reaction Si3H8* → SiH3SiH2* + SiH3* on Ni/Si-terminated NiSi(111) precovered with 1.9 dmap per nm², 1.54 nm² cell, dmap: 1-dimethylamino-2-propoxide; harmonic transition-state theory on RPBE//rev-vdW-DF2 (remark: an adsorbed state may be short-lived; it may split as it lands; the layer has a lower arrangement that the search missed; getting through the layer probably has a higher barrier; only an estimate, as no saddle converged; the reactant is unbound in this method, so this means little); log10 kf(200 °C) in s⁻¹: -5.4; log10 kf(300 °C) in s⁻¹: -2.6; log10 kf(400 °C) in s⁻¹: -0.7
the aqueous conversion of [Cd(C2H8N2)(OH)(H2O)2]⁺ (distorted trigonal bipyramidal, singlet, ligand bound by 2 amine N) to [Cd(C2H8N2)(OH)]⁺ (trigonal planar, singlet, ligand bound by 2 amine N), balanced by liquid water; ligand, in any protonation state: ethylenediamine; PBE0-D3(BJ)/SMD//B3LYP-D4 with no outer waters (remark: not checked against measurements); standard Gibbs energy change (ΔG°, 25 °C): 5.8 kJ/mol
a rearranged form of amorphous Si3N4 with F and NH, after replacing 1.7 N per nm² by 3 F each, 1.16 nm² cell; HSE06//r2SCAN+rVV10 (remark: a rebuilt layer, which a real surface needn't reach; one patch of a glass that a learned potential made); vacuum potential energy step change from the unmodified surface, relative to the deep-slab potential: 0.60 eV
gas-phase dissociative electron attachment e⁻ + SbMe2(NEtMe) → SbMe(NEtMe) + CH3⁻; PBE0-D3(BJ)//ωB97X-D3(BJ) (remark: not checked against measurements); thermochemical reaction threshold ΔE(0 K): 2.45 eV
La,Gd-codoped m-Hf0.5Zr0.5O2 (P21/c), 6.25% La and 6.25% Gd per cation site, compensating V_O on 3.12% of O sites, cell and ions relaxed to zero stress, single Hf14Zr14La2Gd2O62 SQS cell; r2SCAN+rVV10 (remark: not checked against measurements); mean optical dielectric constant: 4.67
ZB indium(III) phosphide, cadmium-on-indium substitution complexed with a silicon-on-indium substitution, ground-state structure at each charge state q; DFT-r2SCAN; V_rel (q = 0): -17.7 Å3; minimum dE_f/dε over defect orientations for biaxial tensile strain in the (001) plane, charge state 0: 61 meV/%; biaxial strain coefficient of the defect formation energy ((001) plane, tensile positive), highest value over all orientations, charge state 0: 72 meV/%; dE_f/dε for uniaxial stress ∥ [110] (ε > 0 in tension, q = 0, min. over orientations): 29 meV/%; rate of change of the formation energy with uniaxial-stress tensile strain along [110], q = 0, highest value over orientations: 36 meV/%
clean m-HfO2(001), C atom (bonded to F and 2 C, and to Hf of the surface) of intact adsorbed hexafluorobutadiene, at a coverage of 0.95/nm²; r2SCAN+rVV10 (remark: the surface is metastable, as it has a lower form; at best metastable, as a reacted form is lower; a bond of the surface opens); r(C-F): 1.43 Å; smallest bond length d(C–C): 1.45 Å; maximum bond distance r_max(C–C): 1.51 Å; length of the C-Hf bond to the substrate: 2.36 Å; height relative to the topmost heavy atom of the surface before adsorption: 1.0 Å
HF/H3PO4-induced Si–O scission in Si(OSiH3)3-OH (a cluster mimicking SiO2) in aqueous medium, explicit solvation by 3 extra waters, 1 molar etchant in preassociated form, associative channel; r2SCAN-D4/SMD//B3LYP-D4 (remark: this method missed its lab check); Gibbs free energy of the first intermediate (adduct) relative to the separated reactants at 25 °C: 31.8 kJ/mol